DFT results

LiAgWO$_{4}$ (I$\bar{4}$, no. 82) / DD-RSH-CAM / calculated min. direct gap 6.894 eV